Crystal & Space group & System & Functional & Result \\
\hline
PtMg2Ba(001) slab & #63 & Mg-terminated, with BaPt beneath & DFT (r2SCAN) & outer atoms move out from slab middle (Mg) -0.11 Å \\
AlFe2B2(111) slab & #65 & B-terminated, with Fe beneath & DFT (r2SCAN) & outer atoms move out from slab middle (B) -0.06 Å \\